Calculated properties

With r2SCAN+rVV10, we obtain for PbSn₃(SO₄)₄F₈ (P1, triclinic) a density-of-states mass of the electrons of 0.96 mₑ, a density-of-states mass of the holes of 6.39 mₑ, an electrons' least distance to the next band, among the states near their edge of 1.58 eV, an electron mass in the lightest direction of 0.91 mₑ, an electron mass in the heaviest direction of 1.20 mₑ and a distance from the electrons' edge to the other spin's of 0.00 eV.

With r2SCAN+rVV10, we obtain for Sc₂HfGe₄Se₉ (P1̄, triclinic) a bulk modulus of 42 GPa.

With r2SCAN, we obtain for the (110) surface of Al₂Si₂O₇ (C2/c, monoclinic) a surface energy of 1.12 J/m2.

Calculations on K₂Nb₅O₈ (P4mm, tetragonal) with r2SCAN yield a calculated band gap of 0.00 eV.

Calculations on Ba₄Sr₅Mn₈TiO₂₇ (R3m, rhombohedral) with r2SCAN yield a formation energy of -2.69 eV/atom.

Calculations on AgCd₁₅Zn₁₆Te₃₁F (Cm, monoclinic) with a learned potential, on a structure that the potential relaxed and DFT didn't yield a volume by a learned potential, on a structure that it relaxed and DFT didn't of 30.78 Å³ per atom, a formation energy by a learned potential, on a structure that it relaxed and DFT didn't of -0.560 eV per atom and an energy above rivals by a learned potential, on a structure that it relaxed and DFT didn't of 36 meV per atom.

Calculations on Pm₅Si₃ (I4/mcm, tetragonal) with r2SCAN (remark: 4f moments left out; the magnetic order is undecided) yield a largest atomic moment of 0.29 μB, a magnetisation of 0.02 T, a size of the spin polarisation at Fermi level of 0.00 % and a lead of parallel spins over the best other order of -6 meV per magnetic atom.

With r2SCAN, we obtain for Li₁₀Lu₁₀O₁₉ (P2, monoclinic) a shear modulus of 62 GPa and a Young's modulus of 157 GPa.